Computed values

| Compound | Space group | Case | Method | Remark | Result |
|---|---|---|---|---|---|
| β-lithium orthotantalate | C2/c | Sn incorporated on the Ta sublattice (Sn_Ta), 1 of 4 replaced | PBEsol | - | substitution energy 7.1 eV |
| Ta8VCrC8 | P4/m | - | r2SCAN | - | density of states within about 0.4 eV of the Fermi level 0.332 states/eV per atom; spin polarisation near the Fermi level -8.81 %; largest spin moment on one atom 2.707 μB |
| CaCu2Pd2Zn2 | Imm2 | - | r2SCAN | - | density 7.791 g/cm³; mean distance to the nearest neighbour 2.547 Å; lattice constant a 5.049 Å; lattice constant b 6.588 Å; lattice constant c 6.546 Å; mean distance from Cu to its 11 nearest neighbours 2.755 Å |
| RuBaO₄F | C2/m | Os incorporated on the Ru sublattice (Os_Ru), 1 of 4 replaced | PBEsol+DMFT | - | largest lasting moment of a d shell in the paramagnet 0.919 μB; largest instantaneous moment of a d shell 1.796 μB |
| Ta₂CSi | P6₃/mmc | neutral C antisite on the Si site (C_Si), 32-site supercell | PBEsol | - | density of states within about 0.4 eV of the Fermi level 0.365 states/eV per atom |
| MnPtF6 | R-3 | (10-10) surface, 4.5 Å film | PBEsol | not the ground state | electron affinity 6.9 eV |
| Sn₅Ge₇ | P2 | Si incorporated on the Ge sublattice (Si_Ge) (site 4 of 4), 1 of 14 replaced | MACE-MPA-0 (machine-learned potential) | - | substitution energy 0.1 eV |
| TiSi₃TaC₅ | P3m1 | B incorporated on the C sublattice (B_C) (site 2 of 5), 1 of 20 replaced | r2SCAN+D3(BJ)+SOC | - | substitution energy 1.5 eV |